First-principles data

crystal; case; theory; remark; XPS chemical shift of Hf 4f7/2 from the substrate component [eV]
surface-hydroxylated m-HfO₂(1̄11) (2.3 OH_t and 2.3 OH_br per nm²); "surface Hf atom (bonded to 6 O, and to N of the adsorbate; 1.7 Å below the adsorbate-free surface's top heavy atom; one of 2 alike) beside the adsorbed product of the step O-Hf(NEtMe)3* → O-Hf(NEtMe)(NMeCHMe)* + HNEtMe (earlier: Hf(NEtMe)4 binds at O-H and loses NEtMe as HNEtMe), adsorbate coverage of 0.76 per nm²"; HSE06 ΔSCF on r2SCAN+rVV10 geometries; "its lab check passed, but had no case like this; the product may have lower forms; less sure, as electrons probably drifted into a level that the hole pulls down; less sure for a transition metal in a compound"; -0.11